Computed values

We ran HSE06 on orthorhombic perovskite LaCrO₃ (temperature: 600) and found that its share of the heat-carrying phonons' scattering that is by four-phonon collisions at 600 K by the Boltzmann equation in HSE06 is 10.8 % and its free path beyond which half of the heat is carried at 600 K by the Boltzmann equation in HSE06 is 29.9 nm.